Calculated properties

Q: What does DFT (LDA) give for a sheet of SnSiTe3 (P-31m) (2 layers)?
A: The WF is 5.0 eV.

Task: estimate the PBEsol0 result for monoclinic Tl3Al2GaSe4Te2 (#8).
Answer: calculated electronic band gap 1.0 eV

Q: What does HISS give for the hexagonal Zr3PdAu2Zn3(10-10) surface (#189) (thickness t = 19.3 Å)?
A: The calculated electronic band gap is 0.0 eV.

Task: estimate the DFT (LDA) result for an iodine atom occupying a selenium lattice site (site 3 of 4) in a sheet of PtSSe (1 out of 12) (remark: doubtful: it includes the strain energy of another functional's geometry).
Answer: substitutional energy 0.4 eV

Task: estimate the DFT-r2SCAN result for a neutral phosphorus self-interstitial in monoclinic HfPTe (#12) (30-atom simulation cell).
Answer: largest host-atom relaxation distance 0.156 Å

Task: estimate the DFT-HSE06 result for Ca3Ir2B (C2/c).
Answer: electronic DOS in a window of about ±0.4 eV centered on the Fermi energy 0.364 states/eV per atom

Task: estimate the r²SCAN+D3(BJ) result for neutral antisite tellurium on the niobium sublattice in trigonal ZrNbTe4 (#164) (24-atom simulation cell).
Answer: average displacement of first-nearest-neighbor atoms away from the defect site 0.094 Å and largest host-atom relaxation distance 0.097 Å

Task: estimate the DFT-HSE06 result for a thin (11-20)-oriented layer of Pt7Ni2 (~7 Å thick ({211} of the parent cubic lattice), outermost Pt replaced by Ir).
Answer: magnetization M 0.5 Bohr magnetons per atom

Q: What does BEEF-vdW give for a neutral scandium vacancy in monoclinic LaY2ScP4 (#10) (32-atom host supercell, chemical potentials taken from the elemental phases) (remark: doubtful: it includes the strain energy of another functional's geometry)?
A: The energy of formation is 6.2 eV.

Task: estimate the WC result for a palladium atom occupying a cobalt lattice site in trigonal CoNiCu2 (#156) (25% Pd-doped).
Answer: electronic DOS in a window of about ±0.4 eV centered on the Fermi energy 0.882 states/eV per atom, spin polarization near the Fermi level -52.93 %, total spin moment per cell 6.786 Bohr magnetons and maximum site-projected spin moment 1.645 Bohr magnetons

Task: estimate the DFT-PBEsol result for a neutral manganese vacancy (site 1 of 3) in orthorhombic Mn5FeCo6 (#65) (36-atom simulation cell).
Answer: electronic DOS in a window of about ±0.4 eV centered on the Fermi energy 0.934 states/eV per atom, spin polarization near the Fermi level 55.21 %, total spin moment per cell 68.46 Bohr magnetons and maximum site-projected spin moment 2.804 Bohr magnetons

Q: What does DFT-PBEsol give for the monoclinic Sr3Si2As4(0 0 1) surface (#15) (thickness t = 12.4 Å)?
A: The ionization potential is 4.2 eV.

Task: estimate the DFT-r2SCAN result for a thin (100)-oriented layer of BaMnN3 (≈8-Å-thick layer with the outermost Mn substituted by Tc, indices in the ordered crystal's lattice basis).
Answer: electronic DOS in a window of about ±0.2 eV centered on the Fermi energy 0.424 states/eV per atom

Task: estimate the DFT-r2SCAN result for monoclinic Bi2Si2O7 (#12).
Answer: average volume per atom 14 A^3/atom

Q: What does r²SCAN+SOC give for an antimony atom occupying a niobium lattice site in CuAu-type NbIr (1 out of 16)?
A: The electronic DOS in a window of about ±0.4 eV centered on the Fermi energy is 0.763 states/eV per atom.

Task: estimate the DFT-r2SCAN result for a phosphorus atom occupying a nitrogen lattice site (site 2 of 2) in trigonal Hf2Ti3N4 (#164) (1 out of 16) (remark: doubtful).
Answer: substitutional energy 3.5 eV